With DFT-PBE, we obtain for neutral Li_i in ordered Zr0.75Hf0.25O2 (space group Amm2) (24-site supercell) a net spin moment of the cell of 0.969 μB and a largest spin moment on one atom of 0.136 μB.